First-principles data

## Ti₄Nb₄Zn (#139), (100) facet, t_film = 14.0 Å
PET-MAD-S 1.6 (machine-learned potential) results
specific surface energy: 2.29 J m⁻²

## ilmenite MgTiO₃, (101̄1) facet, t_film = 4.2 Å
rigid-ion Morse (force field) results
remark: doubtful
specific surface energy: 1.12 J m⁻²

## Nb6Mo5Ge (Immm), (001) surface, 13.5 Å film
HSE06 results
remark: doubtful: it includes the strain energy of another functional's geometry
specific surface energy: 3.10 J m⁻²

## NiCuAl₄ (#164), (101̄0) facet, t_film = 9.8 Å
MACE-MPA-0 (machine-learned potential) results
specific surface energy: 1.00 J m⁻²

## NaPoSe₂ (#141), (101) facet, t_film = 5.3 Å
PBEsol results
specific surface energy: 0.32 J m⁻²

## V3Cr (Immm), (010) surface, 8.3 Å film
r²SCAN results
specific surface energy: 2.83 J m⁻²

## Sc₃CuAl₂ (#123), (101) facet, t_film = 6.1 Å
r²SCAN results
specific surface energy: 1.51 J m⁻²

## Sr2PbSnO6 (P21/c), (010) surface, 5.9 Å film
r²SCAN results
specific surface energy: 1.05 J m⁻²

## LaCuAuGe₂ (#119), (100) facet, t_film = 8.5 Å
r²SCAN results
specific surface energy: 1.24 J m⁻²

## Sc₂AsTe (#194), (112̄0) facet, t_film = 9.8 Å
PET-MAD-S 1.6 (machine-learned potential) results
specific surface energy: 1.10 J m⁻²

## Bi₂InS₄Cl (#12), (010) facet, t_film = 7.8 Å
PBEsol results
specific surface energy: 0.39 J m⁻²

## FrPbBi (#44), (100) facet, t_film = 10.3 Å
HSE06 results
specific surface energy: 0.12 J m⁻²

## MnFe₇ (#65), (100) facet, t_film = 6.9 Å
MACE-MPA-0 (machine-learned potential) results
specific surface energy: 2.58 J m⁻²

## MgAl₂GeN₄ (#121), (100) facet, t_film = 6.8 Å
PET-OMat-S (machine-learned potential) results
specific surface energy: 3.33 J m⁻²

## Cs₂CuAuBr₆ (#139), (100) facet, t_film = 15.1 Å
HSE06 results
specific surface energy: 0.08 J m⁻²

## hcp Ni (#194), (101̄1) facet, t_film = 5.6 Å
CHGNet 0.3.0 (machine-learned potential) results
specific surface energy: 1.92 J m⁻²
measured: Ni (Fm-3m): mean surface energy = 2.28 J/m²

## LaIn3Bi2 (C2/c), (001) surface, 18.4 Å film
optPBE-vdW results
remark: doubtful: it includes the strain energy of another functional's geometry
specific surface energy: 0.43 J m⁻²

## In4S3Se3 (C2), (100) surface, 4.9 Å film
HSE06 results
specific surface energy: 0.30 J m⁻²

## PtPd₅ (#12), (100) facet, t_film = 9.0 Å
LDA results
remark: doubtful: it includes the strain energy of another functional's geometry
specific surface energy: 2.07 J m⁻²

## ScHfP₂ (#141), (110) facet, t_film = 9.2 Å
r²SCAN results
specific surface energy: 1.69 J m⁻²

## TaNb₂Mo₃ (#65), (010) facet, t_film = 4.6 Å
HSE06 results
remark: doubtful: it includes the strain energy of another functional's geometry
specific surface energy: 2.80 J m⁻²

## B₄P₂AsSb (#160), (112̄0) facet, t_film = 8.4 Å
r²SCAN+D4 results
specific surface energy: 1.54 J m⁻²

## ordered In₀.₄Ga₀.₄Al₀.₂N (#5), (100) facet, t_film = 3.7 Å
r²SCAN results
specific surface energy: 2.41 J m⁻²

## ordered Ba₀.₅Sr₁.₅Zn (#99), (110) facet, t_film = 5.5 Å
vdW-DF results
remark: doubtful: it includes the strain energy of another functional's geometry
specific surface energy: 0.63 J m⁻²